LaSrBa2S4 [P2/m, monoclinic]
functional: r2SCAN+rVV10
remark: metallic, and in good metals electrons carry most of the heat
B/G: 1.74
compressional wave velocity: 4.76 km s⁻¹
transverse sound velocity: 2.71 km s⁻¹
average sound velocity: 3.02 km s⁻¹
Θ_D: 293 K
minimum lattice thermal conductivity: 0.60 W/(m K)